First-principles data

Calculations on Cr4Ga (R-3m) with r²SCAN yield a calculated band gap of 0.38 eV.
Calculations on the (101̄) face of pseudowollastonite-type strontium germanate (C2/c, No. 15) with r²SCAN yield a surface energy of 0.67 J/m2.
Calculations on orthorhombic cadmium titanate (Pnma, No. 62) with G0W0@r2SCAN, before the exciton yield a calculated band gap by G0W0, before the exciton of 3.96 eV.
Calculations on Co₂AlGe₂ (P3̄m1, No. 164) with r2SCAN+rVV10 yield a formation energy of -0.22 eV/atom.
With r²SCAN, we obtain for Zr₂Al₅Si (P4̄m2, No. 115) (spin-orbit: if heavy) a phonon-limited resistivity at 300 K along the best direction in r2SCAN, with any correction for spin-orbit coupling of 12.99 μΩ cm, a ratio of the highest to the lowest resistivity by direction in r2SCAN, with any correction for spin-orbit coupling of 1.76, a phonon-limited resistivity at 77 K by Ziman's formula in r2SCAN, with any correction for spin-orbit coupling of 1.38 μΩ cm, a rise of the phonon-limited resistivity with temperature at 300 K in r2SCAN, with any correction for spin-orbit coupling of 0.402 % per K, a Drude lifetime of the electrons at 300 K in r2SCAN, with any correction for spin-orbit coupling of 27.2 fs and a plasma energy in r2SCAN of 3.44 eV.
Calculations on BaThP2 (R-3m) with r²SCAN yield a density of 5.96 g/cm³, an energy above competing phases of -55 meV/atom and a cohesive energy of 5.28 eV/atom.
Calculations on the (100) face of In₅SnO₈ (F4̄3m, No. 216) with r2SCAN+rVV10 yield a surface energy of 0.79 J/m2.
With HSE06+D3, we obtain for LiAl(TeO₃)₂ (R3, No. 146) a volume of 13.2 Å³/atom.
With r²SCAN, we obtain for Mn₃Ni₅Sn₄ (P3̄m1, No. 164) a formation energy of -0.16 eV/atom.
With r²SCAN, we obtain for DyHf4Hg5 (Cmmm) (remark: 4f moments left out) a magnetic moment of 0.00 μB/atom.
Calculations on Ga₈Sn₃Te₁₇ (P4, No. 75) with r2SCAN+rVV10 yield a calculated band gap of 1.15 eV.
With anisotropic Eliashberg theory in r2SCAN, we obtain for YZr2N3 (P-3m1) (spin-orbit: if heavy) a superconducting temperature by anisotropic Eliashberg theory in r2SCAN, with any correction for spin-orbit coupling of 6.5 K.
Calculations on Dy₂PbN (P6₃/mmc, No. 194) with r²SCAN yield a phonon-limited resistivity at 300 K along the best direction in r2SCAN of 19.00 μΩ cm.
Calculations on ScTaC₂ (R3̄m, No. 166) (spin-orbit: if heavy) with Ziman's formula (on r2SCAN's electron-phonon coupling, with PBEsol's spin-orbit correction) yield a rise of the phonon-limited resistivity with temperature at 300 K in r2SCAN, with any correction for spin-orbit coupling of 0.474 % per K.
Calculations on AgCuHgZnBr₆ (C2, No. 5) with r2SCAN+rVV10 yield a volume of 27.7 Å³/atom.
Calculations on the (100) face of Sc₄SbTe₃ (Pm3̄m, No. 221) with r2SCAN+rVV10 yield a surface energy of 0.55 J/m2.
Calculations on CdSc₂O₄ (Pnma, No. 62) with r²SCAN yield a calculated least direct gap of 3.35 eV.
With r2SCAN+rVV10, we obtain for the (210) surface of Cs4Te3S3 (P21/m) a surface energy of 0.27 J/m2.
With r2SCAN+rVV10, we obtain for the (111) face of Sn₄Bi₃ (I4̄3d, No. 220) a surface energy of 0.48 J/m2.
With r2SCAN+rVV10, we obtain for Mg₂Ni₃Ge (R3̄m, No. 166) a volume of 13.3 Å³/atom.
Calculations on CdBeS₂ (I4̄2d, No. 122) with r2SCAN+rVV10 yield a magnetic moment of 0.00 μB/atom.
With r²SCAN, we obtain for LiBaMgGaS₄ (I4̄, No. 82) a volume of 23.0 Å³/atom.
Calculations on Sc₃GaO₆ (R3̄, No. 148) with r²SCAN yield a shear modulus of 86 GPa and a Young's modulus of 223 GPa.
With HSE06, we obtain for LiIn₄P₃TeS (R3m, No. 160) a calculated least direct gap of 1.13 eV.